When the La-Rh-Pt-Sn compound La3RhPt2Sn3 (#189) is calculated with MS-PBEl, the theoretical E_gap is 0.00 eV.